Computed values

| Crystal | Space group | Case | Functional | Ionization energy [eV] |
|---|---|---|---|---|
| Pb4SSe2Te | R3m | (11-20) surface, 4.3 Å film | HSE | 5.19 |